With r2SCAN+rVV10, we obtain for InN(10-10) covered by Ni2Si(101) (remark: this method failed a lab check: work of separation) an ideal work of separation of 2.60 J/m^2. Calculations on KAuO2(010) covered by monoclinic Al2O3(100) with r2SCAN+rVV10 yield an ideal work of separation of 0.29 J/m^2, a smallest cross-interface atomic separation of 2.95 Å and an interfacial dipole energy of 0.61 eV. Calculations on P4/mmm MnIr(110) on P63/mmc YCuO2(10-10) with r2SCAN+rVV10 (remark: this method failed a lab check: work of separation) yield an ideal work of separation of 1.99 J/m^2. Calculations on ZrCl2(0001) covered by Sr(0001) with r2SCAN+rVV10 (remark: this method failed a lab check: work of separation) yield an ideal work of separation of 0.39 J/m^2.